Formula  Space group  Functional  Mean atomic volume [A^3/atom]
Au5Ga2Sb2  P-1, no. 2  r²SCAN  20.6